Calculated properties

With HSE06-D3(BJ)//r²SCAN+rVV10, we obtain for the reaction O-SnBr3* + NH3 → O-SnBr2(NH2)* + HBr (co-reactant's ligand exchange; following O-H* + SnBr4 → O-SnBr3* + HBr; the grafted Sn is bonded to one O of the surface) on α-cristobalite SiO2(101) with 4.9 single silanols per nm² (1.63 nm² cell) a calculated thin-slab E_g including surface states prior to reaction of 4.89 eV, an ε_HOMO of the starting slab relative to the vacuum level of -8.59 eV, a lowest unoccupied eigenvalue of the slab prior to the step (E_vac = 0) of -3.70 eV, a calculated thin-slab band gap including surface states at the transition state of 4.12 eV, a calculated HOMO–LUMO gap of the thin slab after reaction (including surface states, any gaseous by-product removed) of 5.23 eV and a highest occupied level of the slab relative to the vacuum level after the reaction and removal of any gaseous product of -8.32 eV.

Calculations on the reaction O-H* + Al(acac)3 → O-Al(acac)2* + Hacac (first ligand exchange) on α-Al2O3(0001) bearing 15.3 bridging OH per nm² (hydroxylated) (1.37 nm² cell) with HSE06-D3(BJ)//r²SCAN+rVV10 (remark: other bonds change too) yield a calculated HOMO–LUMO gap of the thin slab after reaction (including surface states, any gaseous by-product removed) of 4.29 eV, a highest occupied level of the slab relative to the vacuum level after the reaction and removal of any gaseous product of -5.99 eV and a slab LUMO energy relative to vacuum after the reaction step (any gaseous product removed) of -1.70 eV.

With HSE06-D3(BJ)//r²SCAN+rVV10, we obtain for the reaction GeH3(g) + H* → GeH4(g) (abstraction by a radical) at a surface Ge atom next to Si on H-terminated Si(001)-(2×1) (2.36 nm² cell) (remark: its k-points omit Γ, so the gap may be too wide) a calculated thin-slab E_g including surface states prior to reaction of 2.41 eV, an ε_HOMO of the starting slab relative to the vacuum level of -5.62 eV, a lowest unoccupied eigenvalue of the slab prior to the step (E_vac = 0) of -3.20 eV, a calculated thin-slab band gap including surface states at the transition state of 2.07 eV, a calculated HOMO–LUMO gap of the thin slab after reaction (including surface states, any gaseous by-product removed) of 1.39 eV and a highest occupied level of the slab relative to the vacuum level after the reaction and removal of any gaseous product of -5.28 eV.

Calculations on the etch step F(g) → F (on the site's own Ge), with none of the surface's bonds parted (the first reaction of F• near the Ge-Ge back bond of (*Ge)3GeCl) on Cl-Ge(111) surface with each top Ge atom singly terminated (1.25 nm² cell) with r²SCAN+rVV10 (remark: its k-points omit Γ, so the gap may be too wide) yield a calculated E_g of the thin slab before reaction, surface states included of 1.37 eV.